Simulation summary

rhombohedral BaTiO₃ (R3m), interstitial P atom (Pᵢ) by DD-RSH-CAM (remark: a lower state may be missing; this method missed its lab check) => highest thermodynamically stable charge state 5 e, minimum stable charge state -1 e
α-cristobalite SiO2(101) with 4.9 single silanols per nm², reaction O-H* + BH3 → O-BH2* + H2 (first ligand exchange), 1.63 nm² cell by HSE06-D3(BJ)//r2SCAN+rVV10 with a CCSD(T) cluster correction (remark: not checked against measurements) => pre-reaction adsorption energy (negative = energetically favorable) -0.82 eV, energy of the separated products relative to the separated reactants -1.32 eV, pre-desorption reaction energy E_rxn (vs. separated reactants) -1.40 eV, desorption energy E_des of the gaseous product 0.08 eV
AbC CbA-stacked HfSSe/ZrS₂ heterobilayer with HfSSe on top, ordered S-Hf-Se from the bottom, stacking order: bottom → top, anions: uppercase, in-plane lattices: strained to match by r2SCAN+rVV10 (remark: not checked against measurements) => total energy relative to the AbC AcB stacking 63.09 meV per unit cell, spacing of the atomic planes bounding the van der Waals gap 3.578 Å, Δφ (electrostatic potential in vacuum, above minus below) -18.9 mV
bare MgO(100), C atom (bonded to H and 2 C, and to Mg of the surface) of intact adsorbed hexafluoroacetylacetone (enol), coverage 0.71 per nm² by PBEsol ΔSCF on r2SCAN+rVV10 geometries (remark: not checked against measurements; at best metastable, as a reacted form is lower; a bond of the surface opens) => C 1s BE shift from C bonded to H and 2 C in Hhfac vapor -3.13 eV
perovskite-phase SrTiO₃ with Ba occupying 4 of the Sr sites in 8 formula units, one quasi-random cell, (111) film at -2% biaxial strain, space group Cc, pseudocubic axes a ≤ b ≤ c by PBEsol on r2SCAN+rVV10 geometries (remark: not checked against measurements; for one orientation of the dopants) => mean Born effective charge Z*_aa of Sr 2.59 e, mean Sr BEC along b 2.59 e, avg. Sr Born effective charge (BEC, cc component) 2.58 e, mean Born effective charge Z*_aa of Ba 2.78 e, mean Ba BEC along b 2.78 e, avg. Ba Born effective charge (BEC, cc component) 2.79 e
oxidation of the Si–H bond in the silicon cluster model Si(SiH₃)₂F–H by ClO⁻ in aqueous solution, extra explicit H2O: 3, etchant: 1 mol/L, reaction type: multistep oxidation by DLPNO-CCSD(T)/CBS//B3LYP-D4 plus ωB97M-V/SMD solvation (remark: this method missed its lab check; the change with temperature is unreliable; only the oxidant's O transfer was searched, and its Cl transfer may be much faster) => decadic logarithm of the Eyring–Polanyi rate per bond in s⁻¹ at 80 °C with etchant at 1 mol dm⁻³ 4.0
α-Al₂O₃, complex formed by N replacing O and Zn replacing Al (N_O–Zn_Al), charge -1, spin 1/2, about C1 symmetry, nucleus: O with 3 Al at 1.82 to 1.92 Å and 1 Zn at 1.96 Å, 2.9 Å from the atom with the most spin by r2SCAN on HSE06 geometries => ¹⁷O NQCC 2.28 MHz, spin-up minus spin-down electron count in the atom's Voronoi cell 0.029 electrons
Ce-doped monoclinic ZrO₂ (P21/c) with 12.5% of cation sites substituted, in-plane lattice fixed to the polar phase's (001) plane at +2% biaxial strain, most stable orientation of this phase, one Zr₂₈Ce₄O₆₄ special quasirandom structure by r2SCAN+rVV10 (remark: not checked against measurements) => film energy relative to the polar orthorhombic phase (Pca2_1) film -40.9 meV per formula unit